DFT results

[B2GP-PLYP-D3(BJ)//ωB97X-D3(BJ)] dissociative electron capture by gaseous CFCl2Br to give CCl2Br + F⁻ (remark: not checked against measurements): minimum energy thermochemically required for the reaction at 0 K = 1.01 eV
[PBE0-D3(BJ)//ωB97X-D3(BJ)] the gas-phase dissociative ionization e⁻ + SnH2(thf) → SnH2 + THF⁺ + 2 e⁻, thf: tetrahydrofuran (remark: not checked against measurements): minimum energy thermochemically required for the reaction at 0 K = 9.75 eV
[CCSD(T)//ωB97X-D3(BJ)] the gas-phase ion-pair formation e⁻ + ZrO(OH) → ZrO⁺ + OH⁻ + e⁻ (remark: not checked against measurements): minimum energy thermochemically required for the reaction at 0 K = 10.22 eV
[r2SCAN-D4//ωB97X-D3(BJ)] gas-phase electron-impact dissociative ionization Rh(OAc)3 + e⁻ → OAc⁺ (rearranged) + Rh(OAc)2 + 2e⁻ (remark: not checked against measurements): minimum energy thermochemically required for the reaction at 0 K = 11.08 eV
[B2GP-PLYP-D3(BJ)//ωB97X-D3(BJ)] the gas-phase ion-pair formation e⁻ + SnH2F2 → SnHF2⁺ + H⁻ + e⁻ (remark: not checked against measurements): minimum energy thermochemically required for the reaction at 0 K = 11.45 eV
[PBE0-D3(BJ)//ωB97X-D3(BJ)] reaction SiH3OO(g) + e⁻ → O2⁻(g) + SiH3⁺(g) + e⁻, parent molecule: silylperoxyl radical (remark: not checked against measurements): minimum energy thermochemically required for the reaction at 0 K = 9.83 eV
[PBE0-D3(BJ)//ωB97X-D3(BJ)] gas-phase dissociative ionization e⁻ + Si(SiMe3)Cl3 → Si(SiMe3)Cl2 + Cl⁺ + 2 e⁻ (remark: not checked against measurements): minimum energy thermochemically required for the reaction at 0 K = 17.49 eV
[ωB97M-V//ωB97X-D3(BJ)] gas-phase reaction e + Y(OH) → Y⁺ + OH + 2e (remark: not checked against measurements; a ground state's spin is unsure; spin-contaminated): minimum energy thermochemically required for the reaction at 0 K = 11.75 eV
[PBE0-D3(BJ)//ωB97X-D3(BJ)] gas-phase dissociative electron attachment e⁻ + Ni(OH)(acac) → Ni(OH) + acac⁻, acac: acetylacetonato (remark: not checked against measurements): minimum energy thermochemically required for the reaction at 0 K = 1.50 eV
[r2SCAN-D4//ωB97X-D3(BJ)] gas-phase dissociative ionization e⁻ + MoCl2(OMe) → MoCl(OMe) + Cl⁺ + 2 e⁻ (remark: not checked against measurements): minimum energy thermochemically required for the reaction at 0 K = 17.31 eV
[PBE0-D3(BJ)//ωB97X-D3(BJ)] dissociative electron capture by gaseous SiH2(CO) to give SiH(CO) + H⁻ (remark: not checked against measurements): minimum energy thermochemically required for the reaction at 0 K = 2.25 eV
[r2SCAN-D4//ωB97X-D3(BJ)] the gas-phase ion-pair formation e⁻ + 4-CF3C6H4NH2 → C7H5F3N⁺ (SMILES [NH]c1ccc(C(F)(F)F)cc1) + H⁻ + e⁻, parent molecule: 4-(trifluoromethyl)aniline (remark: not checked against measurements): minimum energy thermochemically required for the reaction at 0 K = 11.69 eV
[CCSD(T)//ωB97X-D3(BJ)] H⁻ + AsH2AsH⁺ ion-pair channel of gas-phase As2H4 under electron impact, parent molecule: diarsane (remark: not checked against measurements): minimum energy thermochemically required for the reaction at 0 K = 10.35 eV
[ωB97M-V//ωB97X-D3(BJ)] gas-phase dissociative electron attachment e⁻ + SnCl3(OtBu) → SnCl3⁻ + OtBu (remark: not checked against measurements): minimum energy thermochemically required for the reaction at 0 K = -0.90 eV
[PBE0-D3(BJ)//ωB97X-D3(BJ)] electron-impact ion-pair formation from gas-phase Fe(PF3) giving Fe⁺ + PF3⁻ (remark: not checked against measurements; a ground state's spin is unsure): minimum energy thermochemically required for the reaction at 0 K = 8.14 eV
[ωB97M-V//ωB97X-D3(BJ)] Cl⁻ + ZrCl3(PH3)⁺ ion-pair channel of gas-phase ZrCl4(PH3) under electron impact (remark: not checked against measurements): minimum energy thermochemically required for the reaction at 0 K = 7.58 eV
[ωB97M-V//ωB97X-D3(BJ)] dissociative electron capture by gaseous HfBr4 to give HfBr3 + Br⁻ (remark: not checked against measurements): minimum energy thermochemically required for the reaction at 0 K = 1.20 eV
[CCSD(T)//ωB97X-D3(BJ)] gas-phase ion-pair formation e⁻ + Li(MeCp) → Li⁺ + MeCp⁻ + e⁻ (remark: not checked against measurements): minimum energy thermochemically required for the reaction at 0 K = 7.28 eV
[ωB97M-V//ωB97X-D3(BJ)] F⁻ + CF2SH⁺ ion-pair channel of gas-phase CF3SH under electron impact, parent molecule: trifluoromethanethiol (remark: not checked against measurements): minimum energy thermochemically required for the reaction at 0 K = 9.39 eV
[r2SCAN-D4//ωB97X-D3(BJ)] gas-phase electron–SnHF2 collision process yielding the SnF2⁺ fragment ion, a neutral H atom and 2 free electrons (remark: not checked against measurements): minimum energy thermochemically required for the reaction at 0 K = 11.82 eV
[ωB97M-V//ωB97X-D3(BJ)] gas-phase ion-pair formation e⁻ + Ti(OMe)3 → Ti(OMe)2⁺ + OCH3⁻ + e⁻ (remark: not checked against measurements): minimum energy thermochemically required for the reaction at 0 K = 9.43 eV
[PBE0-D3(BJ)//ωB97X-D3(BJ)] the gas-phase dissociative electron attachment e⁻ + SiHCl → SiCl + H⁻ (remark: not checked against measurements): minimum energy thermochemically required for the reaction at 0 K = 2.36 eV
[B2GP-PLYP-D3(BJ)//ωB97X-D3(BJ)] the gas-phase dissociative electron attachment e⁻ + GaCl(NEt2) → GaCl⁻ + NEt2 (remark: not checked against measurements): minimum energy thermochemically required for the reaction at 0 K = 0.76 eV
[r2SCAN-D4//ωB97X-D3(BJ)] F-loss channel forming BHCl⁻ in DEA to gaseous BHFCl (remark: not checked against measurements): minimum energy thermochemically required for the reaction at 0 K = 6.62 eV
[r2SCAN-D4//ωB97X-D3(BJ)] gas-phase dissociative electron attachment e⁻ + Ru(NMe2)2 → Ru(NMe2) + NMe2⁻ (remark: not checked against measurements): minimum energy thermochemically required for the reaction at 0 K = 2.52 eV
[ωB97M-V//ωB97X-D3(BJ)] the gas-phase dissociative electron attachment e⁻ + BH(OEt) → B(OEt) + H⁻ (remark: not checked against measurements): minimum energy thermochemically required for the reaction at 0 K = 1.48 eV
[ωB97M-V//ωB97X-D3(BJ)] gas-phase ion-pair formation e⁻ + MgH(tBu) → Mg(tBu)⁺ + H⁻ + e⁻ (remark: not checked against measurements): minimum energy thermochemically required for the reaction at 0 K = 8.35 eV
[CCSD(T)//ωB97X-D3(BJ)] dissociative electron capture by gaseous RuOCl4 to give RuOCl3 + Cl⁻ (remark: not checked against measurements; some of this molecule's thresholds have a large triples correction): minimum energy thermochemically required for the reaction at 0 K = -1.89 eV
[CCSD(T)//ωB97X-D3(BJ)] gas-phase ion-pair formation e⁻ + HfMe3 → HfMe2⁺ + CH3⁻ + e⁻ (remark: not checked against measurements): minimum energy thermochemically required for the reaction at 0 K = 9.47 eV
[r2SCAN-D4//ωB97X-D3(BJ)] the gas-phase dissociative electron attachment e⁻ + AlH2Cl → AlH2⁻ + Cl (remark: not checked against measurements): minimum energy thermochemically required for the reaction at 0 K = 4.12 eV
[B2GP-PLYP-D3(BJ)//ωB97X-D3(BJ)] the gas-phase dissociative ionization e⁻ + Mo(CO)2 → Mo(CO) + CO⁺ + 2 e⁻ (remark: not checked against measurements; a ground state's spin is unsure): minimum energy thermochemically required for the reaction at 0 K = 16.18 eV
[CCSD(T)//ωB97X-D3(BJ)] gas-phase dissociative ionization e⁻ + SiH2(vinyl) → SiH(vinyl)⁺ + H + 2 e⁻ (remark: not checked against measurements): minimum energy thermochemically required for the reaction at 0 K = 11.10 eV